Simulation summary

## HfTiO4 (C2/m)
HISS results
calculated band gap: 5.1 eV
measured: HfTiO4 (orthorhombic, Pbcn): optical gap 3.42 eV (film, annealed, indirect allowed transition, XPS Hf:Ti 0.38:0.62, optical absorption)

## quartz (SiO2) (P3_221), at 12 GPa
r2SCAN results
lattice constant a: 4.571 Å
lattice constant c: 5.195 Å
density: 3.185 g/cm³
mean distance to the nearest neighbour: 1.599 Å
shortest distance from O to its first shell of neighbours: 1.599 Å
longest distance from O to its first shell of neighbours: 1.610 Å
measured: SiO2 (quartz, P3121) at ambient pressure: a = 4.9, c = 5.4 Å (single crystal); SiO2 (β-quartz (low-temperature, trigonal), P3121) at ambient pressure: density 2.65 g/cm³ (298 K)

## RbNaCdO2 (C2/m)
PBEsol results
shear modulus (Hill average): 10.48 GPa
Young's modulus (Hill average): 29.08 GPa
highest zone-centre vibration of the computed cell: 483.5 cm⁻¹
Poisson's ratio (Hill average): 0.388
longitudinal speed of sound in a polycrystal: 3.529 km/s
transverse speed of sound in a polycrystal: 1.510 km/s

## B2 RuSi, +3.38% shear strain between [110] and [001]
HISS results
density of states within about 0.2 eV of the Fermi level: 0.123 states/eV per atom
energy relative to the unstrained cell: 4.145 meV/atom
shear stress: 3.269 GPa

## Se (C2221)
GW (G₀W₀@r²SCAN) results
calculated band gap: 2.3 eV
measured: Se (trigonal): band gap 1.8 eV (300 K, direct)

## Cd6S3SeTe2 (P3m1)
GW (G₀W₀@r²SCAN) results
calculated smallest direct gap: 0.772 eV

## Sr2LaNbO6 (C2/m), on the lattice of Ba2LaNbO6
HSE06+BSE results
remark: doubtful
binding energy of the lowest direct exciton: 0.807 eV
energy of the lowest bright exciton: 4.191 eV
refractive index at 589 nm with excitons: 2.192

## infinite-layer LaNiO2
HSE06 results
net moment: 0.2 μB per atom